Simulation summary

* Ba₅As₃H (P6₃/mcm, no. 193): r2SCAN+rVV10 shifted to the HSE06 gap refractive index at 589 nm (across c) 3.83, refractive index at 589 nm (along c) 3.43
* 2H delafossite cuprous chromite: r2SCAN+U shifted to the HSE06 gap refractive index at 589 nm (across c) 2.61, refractive index at 589 nm (along c) 2.36